{"compound": "YLiOSe", "space_group": "P3m1", "method": "DFT-PBE", "static dielectric constant κ": 12.3}
{"compound": "anatase-type ZrO2", "system": "(001) plane strained biaxially by -1%", "method": "DFT-r2SCAN", "static dielectric constant κ": 14.3, "experiment": "unstrained ZrO2 (phase not stated): static permittivity 25 (approximate value)"}
{"compound": "Na2As2SnS6", "space_group": "P-3, No. 147", "method": "DFT-PBEsol", "static dielectric constant κ": 15.1}
{"compound": "WMoS4", "space_group": "P-6m2, No. 187", "system": "at p = 4 GPa", "method": "PBE+D3(BJ)", "static dielectric constant κ": 13.2}
{"compound": "SnSi3O8", "space_group": "P2/m, No. 10", "system": "uniaxial [001] strain of +0.75%", "method": "DFT-PBEsol", "static dielectric constant κ": 11.8}
{"compound": "SrH2", "space_group": "Pnma", "system": "on the lattice of BaH2", "method": "DFT-PBEsol", "static dielectric constant κ": 17.7}
{"compound": "GaAlN2", "space_group": "P3m1", "method": "DFT-PBEsol", "static dielectric constant κ": 9.5}
{"compound": "akimotoite (MgSiO3)", "method": "DFT (LDA)", "static dielectric constant κ": 9.0, "experiment": "MgSiO3 (phase not stated): static permittivity 6 (ceramic, at 1 MHz)"}
{"compound": "fluorite CaF2", "system": "under biaxial strain of +1% in the (111) plane, other dimensions fixed", "method": "DFT (LDA)", "static dielectric constant κ": 7.7, "experiment": "unstrained CaF2 (fluorite, Fm-3m): static permittivity 6.81"}
{"compound": "CdZn2S3", "space_group": "P3m1, No. 156", "system": "(0001) plane strained biaxially by -2.4%", "method": "DFT-PBE", "static dielectric constant κ": 9.5}
{"compound": "ScLuO3", "space_group": "P-3m1, No. 164", "method": "DFT-PBEsol", "static dielectric constant κ": 24.7}
{"compound": "AsSbCl3I3", "space_group": "P3", "method": "PBE+D3(BJ)", "static dielectric constant κ": 12.9}
{"compound": "Mg3CdO4", "space_group": "Pm-3m, No. 221", "system": "(001) plane strained biaxially by +1%", "method": "DFT-PBEsol", "static dielectric constant κ": 20.2}
{"compound": "B3NP2", "space_group": "Imm2, No. 44", "method": "DFT-PBEsol", "remark": "doubtful", "static dielectric constant κ": 9.8}
{"compound": "KNCO", "space_group": "R3m, No. 160", "method": "DFT-PBEsol", "static dielectric constant κ": 4.1}
{"compound": "WMoO6", "space_group": "Amm2", "system": "at 6 GPa", "method": "DFT-PBE", "remark": "doubtful", "static dielectric constant κ": 440.1}
{"compound": "moissanite-6H (SiC)", "system": "P63mc configuration 2 prior to optimization", "method": "DFT-r2SCAN", "static dielectric constant κ": 9.9, "experiment": "static permittivity 10 (6H, 300 K)"}
{"compound": "B3 AlP", "method": "DFT-PBE", "static dielectric constant κ": 10.4, "experiment": "static permittivity 9.8 (zincblende, 298 K)"}
{"compound": "YScIn2N4", "space_group": "R-3m", "system": "-1.5% uniaxial strain along [11-20]", "method": "DFT-r2SCAN", "static dielectric constant κ": 40.8}
{"compound": "Mg3Zn2CdS3Se3", "space_group": "P31m, No. 157", "method": "r2SCAN+D4", "static dielectric constant κ": 7.8}
{"compound": "BaHF", "space_group": "F-43m, No. 216", "method": "DFT (LDA)", "static dielectric constant κ": 8.8}
{"compound": "Mg4SeTe3", "space_group": "P3m1", "system": "-0.5% biaxial strain in the (0001) plane", "method": "DFT (LDA)", "static dielectric constant κ": 7.8}
{"compound": "Y2O3", "space_group": "R-3c, No. 167", "system": "(0001) plane strained biaxially by -0.75%", "method": "DFT-PBE", "static dielectric constant κ": 16.3, "experiment": "unstrained Y2O3 (cubic, Ia-3): static permittivity 15"}
{"compound": "GaAlP2", "space_group": "Cm", "system": "-0.8% biaxial strain in the (001) plane", "method": "DFT-PBEsol", "static dielectric constant κ": 11.5}